Computed values

Task: estimate the PBE0-D3(BJ)//ωB97X-D3(BJ) result for the gas-phase dissociative electron attachment e⁻ + MoO2FCl → MoOFCl⁻ + O (remark: not checked against measurements).
Answer: E_th (thermochemical, 0 K) 4.22 eV

Q: What does ωB97M-V//ωB97X-D3(BJ) give for the dissociative attachment process e + MoF5(SH) → F⁻ + MoF4(SH) in the gas phase (remark: not checked against measurements)?
A: The E_th (thermochemical, 0 K) is -0.50 eV.